At the r2SCAN level, tetragonal BaZrIr₄Al₃ in P4/mmm, no. 123 shows a K0 of 110 GPa.
At the r²SCAN+rVV10 level, triclinic Pb₇HTe₇ in P1, no. 1 shows a net spin moment of 0.0 μB per atom.